Crystal  Symmetry  System  Theory  Remark  Result
transition state for diffusion of C into the stepped Mo(321) surface  -  1.8 C atoms/nm², between its most stable site on the surface and that up to 2.15 Å deep  rev-vdW-DF2  -  C vib. freq. (fixed host, lower of 2 modes ⊥ to path) 391 cm-1; frequency ν of the stiffer of the two C vibrations perpendicular to the diffusion path, host held fixed 695 cm-1
CoAl (cobalt aluminide)  Pm-3m, no. 221  unsupported 1.8-nm-thick nanosheet with (110) faces, made, 9 atomic layers, 300 K, current along [001]  RPBE on rescaled PBEsol geometries  not checked against measurements  ballistic conductance per unit width at E − E_F = -0.2 eV 14.5 G₀/nm; ballistic conductance per unit width at E − E_F = -0.1 eV 13.7 G₀/nm; ballistic conductance per unit width at E − E_F = +0.1 eV 13.9 G₀/nm; ballistic conductance per unit width at E − E_F = +0.2 eV 15.1 G₀/nm
non-crystalline Ga-Zn oxide of metal composition Ga:Zn = 1:1  -  Zn atom (bonded to 4 O; 3.67 Å from the defect) at an O vacancy (charge 0; the missing O was bonded to 3 Ga; nearest metals Ga at 1.5 Å, Ga at 1.7 Å, Ga at 2.7 Å, Zn at 3.1 Å and Zn at 3.2 Å)  HSE06 on r2SCAN geometries  such values missed their lab check; a learned potential made the glass  electric quadrupole interaction constant C_Q(⁶⁷Zn) 16.8 MHz
amorphous WO3 with 4.1 OH/nm² (model of the native oxide on W)  -  bis(ethylcyclopentadienyl)ruthenium adsorbed on a full inhibitor layer of bis(dimethylamino)dimethylsilane (bound by SiMe2(NMe2)2 + 2 H* → SiC4H13N* + C2H7N; 2.0 per nm²), 1.46 nm² cell  r2SCAN+rVV10  not checked against measurements; one patch of a glass that a learned potential made  non-dissociative adsorption energy (negative if bound) -0.82 eV
amorphous In-Ga-Zn oxide (In:Ga:Zn = 3:1:2)  -  In atom (bonded to 6 O; 2.62 Å from the defect) at interstitial H (charge +1; as a hydroxyl; nearest metals Zn at 2.3 Å, Zn at 2.4 Å, In at 2.6 Å, In at 2.6 Å and In at 2.8 Å)  HSE06 on r2SCAN geometries  such values missed their lab check, which had only other elements; a learned potential made the glass  ¹¹⁵In NMR quadrupolar coupling parameter C_Q 249 MHz
reaction RuCp(CO)2* → Ru(CO)2* + (Cp)* on Ru(10-15)  -  -  optB88-vdW//rev-vdW-DF2  the same calculation in rev-vdW-DF2 missed its lab check  activation energy from the adsorbed reactant 0.28 eV
amorphous SiO2 with 4.1 OH per 100 Å² of surface  -  reaction [C4H10O2Si]H* + RuO4 → [C4H10O2Si]ORuO2(OH)* at a full inhibitor layer of butyltrihydroxysilane (bound by Si(nBu)(OH)3 + H* → SiC4H11O2* + H2O; 2.8 per nm²), 1.45 nm² cell  r2SCAN+rVV10  not checked against measurements; one patch of a glass that a learned potential made; the slab has a lower form  ΔE‡ relative to the separated reactants 0.70 eV; activation barrier relative to the adsorbed state 1.18 eV; adsorbed-product state energy with respect to the isolated reactants -0.85 eV
missing O atom near the interface of amorphous HfO2 with amorphous InGa3Zn2O8  -  0.7 Å into the amorphous InGa3Zn2O8 from interface 2, at a site bonded to 1 Ga + 1 Hf + 1 Zn  HISS  one site in one model; not converged with the cell's size; a lower structure may be missing; the same calculation in HSE06 missed its lab check  effective correlation energy U_eff at charge state +1 -1.47 eV
H-terminated Si(001)-(2×1) under −1.5% biaxial strain  -  reaction C (second layer) + Si (top layer) → C (top layer) + Si (second layer) (direct exchange between the top two layers; the two bonded atoms swap places directly, with no adatom or vacancy to help), 2.29 nm² cell  HSE06-D3(BJ)//r2SCAN+rVV10 with a ωB97M-V cluster correction  not checked against measurements  reaction energy (ΔE_rxn) -0.25 eV
HfZrO4 (HZO)  P21, no. 4  arsenic on the hafnium site (As_Hf), an ordered alloy  r2SCAN with HSE06 band edges  the host's gap may be too narrow; this method missed its lab check  (1+/1−) transition level above the valence band 2.46 eV; (1+/1−) transition level below the conduction band 3.25 eV
low-density a-InGaZnO4 (ρ = 5.53 g/cm³)  -  O atom (neighbours Zn at 1.88 Å (which has 2 O), Zn at 1.89 Å (4 O), In at 2.14 Å (5 O); 3.3 Å from the defect) at an O vacancy (charge 0; the missing O was bonded to 2 In, 1 Ga and 1 Zn; nearest metals Zn at 1.5 Å, Ga at 1.6 Å, In at 2.3 Å, In at 2.6 Å and Zn at 3.8 Å)  r2SCAN with a full core hole  such values missed their lab check; a learned potential made the glass  O K-edge XAS onset shift vs. the same atom in the defect-free structure -0.20 eV; centre-of-gravity shift of the O K-edge absorption spectrum with respect to the same atom in the defect-free cell 0.01 eV
GaAs (space group F-43m) doped with 3.4×10²⁰ cm⁻³ S occupying 1.56% of the As sublattice  -  periodic array of neutral dopants, at the undoped r2SCAN lattice, no spin-orbit coupling  LAK on r2SCAN geometries  not checked against measurements; the Fermi level is uncertain; the sampled k-points may miss some valleys  Fermi energy measured from the bottom of the conduction band 0.570 eV
dissociation of SiClOCH(CH2N(CH3)2)(CH3)* into dmap* and SiCl* on Ni/Si-terminated NiSi(111)  -  dmap: 1-dimethylamino-2-propoxide  r2SCAN+rVV10//rev-vdW-DF2  not checked against measurements  reaction energy with each species adsorbed separately -0.65 eV
perovskite SrTiO3:Ca (4 Ca_Sr per 8 f.u.)  -  one quasi-random cell, (110) film at 0% biaxial strain, space group Pm, pseudocubic axes a ≤ b  DFT (LDA)  not checked against measurements; the perovskite cell's tilts and polarity may come from its cation order; for one orientation of the dopants; the cell is polar, so this may be a frozen ferroelectric's response; omits the quantum motion that keeps real SrTiO3 non-polar; includes local shifts around the defects  polarization estimated from nominal ionic charges 25.4 μC/cm²
Ni2Al3  P-3m1, no. 164  anti-site disordering, long-range order parameter 0.00, where 1 is ordered and 0 random  r2SCAN on PBEsol geometries  the lattice partly rebuilt itself on relaxing; a cell changed shape, which a film might not allow  g(E_F), electronic density of states per atom at the Fermi level 0.36 states/(eV atom); ΔE per atom with respect to the ideal crystal 0.271 eV atom⁻¹
CrB-type ZrAl  Cmcm, no. 63  averaged over orientations, single crystal with fully diffuse surfaces  r2SCAN + a Boltzmann size-effect model  not checked against measurements; its bulk resistivity comes from a calculation that missed its lab check  resistivity at 295 K for a film thickness of 5 nm 54.5 micro-ohm cm; resistivity at 295 K for a film thickness of 10 nm 45.2 micro-ohm cm; resistivity at 295 K for a film thickness of 20 nm 40.5 micro-ohm cm; resistivity at 295 K for a film thickness of 50 nm 38.0 micro-ohm cm